Computed values

formula, case, theory, remark, result
"missing O atom with 2 H atoms added, near the boundary of amorphous Al2O3 on amorphous SiO2", 5.2 Å from interface 1 on the amorphous Al2O3 side, HISS, one site in one model; includes a wider rearrangement of the stack; the passivant doesn't stay bonded at the defect; not checked against measurements, "total energy gain from adding 2 free H atoms, charge state +1 throughout 3.94 eV"
"missing O atom with 2 H atoms added, near the boundary of amorphous La2O3 on amorphous SiO2", 0.5 Å from interface 1 on the amorphous La2O3 side, r²SCAN, one site in one model; its depth differs with its charge; not checked against measurements, "total energy gain from adding 2 free H atoms, charge state 0 throughout 5.32 eV; total detachment energy of 2 H to free atoms, Fermi level at the conduction band edge of amorphous La2O3 5.32 eV"
N vacancy with 2 H atoms added near the interface between Si3N4 and Si(001), 2.1 Å from interface 1 on the amorphous Si3N4 side, r²SCAN, one site in one model; includes a wider rearrangement of the stack; the defect moves or rebonds away from this site; not checked against measurements, "total energy gain from adding 2 free H atoms, charge state -1 throughout 7.55 eV"
complex of one oxygen vacancy and 2 hydrogen atoms near the interface of orthorhombic-phase Hf0.5Zr0.5O2(100) on amorphous SiO2, "3.0 Å beyond interface 1, inside orthorhombic Hf0.5Zr0.5O2", HISS, one site in one model; a nearby site is lower; a lower state of another sort isn't counted; not checked against measurements, "total energy gain from adding 2 free H atoms, charge state +2 throughout 4.39 eV"
"vacant In site with 2 hydrogen atoms introduced, located close to where amorphous Al2O3 meets the (001) face of bixbyite In2O3", "3.7 Å from interface 1, on the bixbyite In2O3 side", r²SCAN, one site in one model; not checked against measurements, "total energy gain from adding 2 free H atoms, charge state -1 throughout 10.77 eV; binding energy (positive if bound) relative to 2 free H atoms (Fermi level at the VBM of bixbyite In2O3) 9.98 eV; binding energy (positive if bound) relative to 2 free H atoms (Fermi level at mid-gap of bixbyite In2O3) 10.27 eV; binding energy (positive if bound) relative to 2 free H atoms (Fermi level at the CBM of bixbyite In2O3) 9.23 eV"
O vacancy with added 2 H near the interface of HfO2/SiO2 on Si(001), interface 1 (upper Si(001) against SiO2) + 0.1 Å into a-SiO2, r²SCAN, one site in one model; not checked against measurements, "total energy gain from adding 2 free H atoms, charge state 0 throughout 4.79 eV; E_b(2 H), free-atom reference, positive if bound, E_F at E_V(Si) 4.79 eV; energy to remove 2 H atoms to the free-atom limit, Fermi level at the Si midgap 4.79 eV; binding energy vs. 2 free H atoms (bound if > 0), Fermi energy at the conduction-band minimum of Si 4.79 eV"
O vacancy with added 2 H near the interface of SiO2 on relaxed Si0.25Ge0.75(001), 0.0 Å from interface 1 on the amorphous SiO2 side, HSE, one site in one model; not checked against measurements, "total energy gain from adding 2 free H atoms, charge state 0 throughout 4.53 eV; energy to remove 2 H atoms to the free-atom limit, Fermi level at the top of the Si0.25Ge0.75 valence band 4.53 eV; dissociation energy into 2 free H atoms, Fermi level at midgap of Si0.25Ge0.75 4.53 eV; energy to remove 2 H atoms to the free-atom limit, Fermi level at the bottom of the Si0.25Ge0.75 conduction band 4.53 eV"
"missing In atom with 2 H atoms added, near the boundary of amorphous HfO2 on amorphous In2O3", 3.0 Å from interface 1 on the amorphous In2O3 side, r²SCAN, one site in one model; includes a wider rearrangement of the stack; not checked against measurements, "total detachment energy of 2 H to free atoms, Fermi level at the conduction band edge of amorphous In2O3 8.52 eV"